| Crystal | Case | Method | Remark | Result |
|---|---|---|---|---|
| Si(100)-(2×1):F with one F on each dimer atom | etch step (*Si)GeF3 + HF(g) → *SiH + GeF4(g) (HF breaking the last Ge-Si back bond; once the site has reacted with 2 F2; Ge in place of the reacting Si atom), 1.18 nm² supercell | r2SCAN+rVV10 | this method missed its lab check on barriers | E_a from the adsorbed state 2.07 eV; relative energy of the transition state, with the separated reactants as zero 1.64 eV; barrier for the reverse step, starting from the adsorbed products 2.05 eV; effective barrier including desorption, defined as the largest rise from any state to a later state 2.07 eV |
| amorphous SiO2 with a surface Si-CH3 density of 4.1 nm⁻² | etch step (*O)2Si(CH3)2 + HF(g) + HF(g) → (*O)2SiF(CH3) + CH4(g) + HF(g) (HF replacing CH3, with a second HF as the proton's relay), reacting Si: initial d(Si-O) = 1.64, 1.65 Å, d(Si-C) = 1.84, 1.85 Å, 1.85 Å bond broken, 1.45 nm² supercell | HSE06-D3(BJ)//r2SCAN+rVV10 | r2SCAN+rVV10 missed its lab check on barriers; may include the release of crowding strain; one patch of a glass that a learned potential made; one site of one small amorphous model | E_a (from the adsorbed state) 2.18 eV; transition-state energy minus the sum of the isolated reactant energies 1.34 eV; ΔE‡_rev (adsorbed products → TS) 3.36 eV |